Q: What does r2SCAN ΔSCF give for an In atom (with a share of the trapped electrons; neighbours O at 2.12, 2.13, 2.15 and 2.16 Å; nearest metal In at 2.84 Å; 2.08 Å from the defect) at an O vacancy (charge 0; the missing O was bonded to 3 In; nearest metals In at 1.4 Å, In at 2.1 Å, In at 2.2 Å, Ga at 3.1 Å and Zn at 3.3 Å) in a-InGaZnO (In:Ga:Zn = 2:3:1) (remark: not checked against measurements; a learned potential made the glass)?
A: The In 3d binding energy relative to the average for indium in the defect-free film is -0.19 eV.

Q: What does PBE0-D3(BJ)//ωB97X-D3(BJ) give for the gas-phase dissociative ionization e⁻ + La(OH)(OiPr)2 → La(OiPr)2 + OH⁺ + 2 e⁻ (remark: not checked against measurements)?
A: The 0 K thermochemical threshold energy is 17.88 eV.

Q: What does HSE06 on r2SCAN geometries give for a Zn atom (bonded to 5 O; to 4 O without the defect; 2.47 Å from the defect) at interstitial H (charge -1; as a hydroxyl; nearest metals Zn at 2.5 Å, Zn at 2.5 Å, In at 2.7 Å, In at 2.9 Å and Zn at 3.0 Å) in amorphous In-Zn-O with In:Zn = 1:2 (remark: such values missed their lab check; a learned potential made the glass; it may ionize in a larger cell; metals trap two of the electrons, and in HSE06 such forms are almost never as stable as charge +1; includes a lasting rearrangement of the glass; the sign means little, as η is near 1)?
A: The ⁶⁷Zn quadrupole coupling constant (C_Q) is -9.6 MHz.

Q: What does PBEsol give for the band of the O-H stretch of OH bonded to Ga (one mode per cell) at the reacting site after the step Ga-O-H* + HfCl4 → Ga-O-HfCl3* + HCl (earlier: GaMe3 binds at O-H and loses Me as CH4, then H2O replaces the grafted group's Me with OH, releasing CH4 (twice)) on OH-terminated α-cristobalite SiO2(101) with 4.9 single Si-OH groups per nm² (1.6 nm² surface cell) (remark: not checked against measurements; another conformer than in r2SCAN+rVV10; the product may have lower forms)?
A: The infrared intensity I⊥ (per cell, field perpendicular to the surface plane) is 25 km/mol.

Q: What does PBEsol on HSE06 geometries give for Sc on Hf's site next to Si on Hf's site in monoclinic HfO2 (P21/c) (charge -2, spin 1/2, about C1 symmetry, nucleus: Sc with 7 O at 2.05 to 2.31 Å, part of the defect, 2.88 Å from the atom with the most spin) (remark: not checked against measurements)?
A: The eQV_zz/h at the ⁴⁵Sc nucleus is -10.4 MHz.

Q: What does PW6B95-D3(BJ)//ωB97X-D3(BJ) give for the reactant complex of the gas-phase ligand exchange RuCl2(CO)3 + Al(CH3)3 → Ru(CH3)Cl(CO)3 + Al(CH3)2Cl (singlet) (remark: not checked against measurements)?
A: The H_rel (298 K, separated reactants as zero) is -53.2 kJ mol⁻¹.

Q: What does r2SCAN on HSE06 geometries give for a sodium atom occupying an aluminum lattice site (NaAl) in α-Al2O3 (charge +1, spin 3/2, about C3 symmetry, nucleus: Na with 6 O at 2.12 to 2.23 Å, part of the defect, 2.12 Å from the atom with the most spin) (remark: the ground state is unsure)?
A: The sodium-23 electric quadrupole coupling constant eQV_zz/h is 1.89 MHz and the ∫(ρ↑ − ρ↓) dV over the atom's Voronoi cell is 0.035 electrons.

Q: What does HSE06 give for a germanium vacancy close to the interface between SiO2 and Si0.5Ge0.5(001) strained to the Si lattice constant (9.1 Å from interface 2 on the Si0.5Ge0.5 side, at a site with 2 Ge and 2 Si nearest neighbours) (remark: one site in one model)?
A: The total spin magnetisation in charge state 0 is 0.00 μB and the minimum Si-Ge distance across the vacancy (q = 0) is 2.85 Å.